Calculated properties

AuSrO2 [R-3m] by SevenNet-0 (machine-learned potential) → mean atomic volume 20 A^3/atom
InCuAg2 [P4/mmm] by WC → density of states within about 0.2 eV of the Fermi energy 0.293 states/eV per atom, mean Fermi velocity ⟨vF⟩ 11.49 10⁵ m/s
SrHfV2O8 [C2/m], -0.75% uniaxial strain along [001] by PET-OMat-S (machine-learned potential) → energy difference ΔE with respect to the unstrained lattice 0.217 meV atom⁻¹, longitudinal stress in uniaxial tension (+) or compression (−) -0.573 GPa
ordered Zr2.5Ti0.5Sn [I4/mmm] by hybrid DFT (HSE06) (remark: without LO-TO splitting) → maximum zone-center phonon frequency (no LO-TO splitting) 199 cm⁻¹
Sr3Ba3S2Se4 [C2] by PET-OMAD-S (machine-learned potential) → shear sound speed (polycrystalline) 2.311 km s⁻¹, ΘD (elastic) 242.4 K
AgCd3 [Cmmm] by HISS → calculated Eg 0.0 eV
In2Se [C2/m] by DFT-PBEsol → crystal density 6.462 g/cm³, average nearest-neighbor distance 2.830 Å, a 12.80 Å, unit cell dimension b 4.138 Å, unit-cell parameter c 6.337 Å, angle between the a and c axes of the conventional cell 109.1 deg; vs expt.: In2Se (phase not stated): density = 6.17 g/cm³
Mo2BC [Amm2] by DFT (r2SCAN) → density of states within about 0.2 eV of the Fermi energy 0.469 states/eV per atom, mean Fermi velocity ⟨vF⟩ 6.176 10⁵ m/s
WZrSe3Te [P3m1] by r2SCAN+rVV10 → lowest optical-branch frequency at the BZ center (negative for an imaginary mode) 26.45 cm⁻¹
In2AuCu5 [I4/mmm] by OFR2 → calculated Eg 0.0 eV
CdAl2Te2Se2 [C2] by DFT-PBEsol → heat of formation -0.6 eV/atom
CuAu-I-type PdMn, ε_[001] = +2%, uniaxial by v2-sregTM → net spin moment 0.0 μB/atom